Calculated properties

Si(111), with one H on each top Si atom, then modified (H replaced by Br: 7.8 per nm²), recoil ejection of Br from the surface, kick along the outward normal to the Br atom, which has 1 Br-Si bond to the surface and is outermost, 1.15 nm² cell at 0 K, one trajectory after a recoil of 4.803 eV by r²SCAN molecular dynamics -> rise of the Br (at 16.26 fs) 0.53 Å, rise of the Br (at 35.26 fs) 1.06 Å, rise of the Br (at 54.24 fs) 1.50 Å, rise of the Br (at 82.06 fs) 2.00 Å, rise of the Br (at 117.83 fs) 2.51 Å